Formula	Symmetry	Method	Formation energy [eV per atom]
In₅Sb₃SnTe	P1, No. 1	r²SCAN	-0.24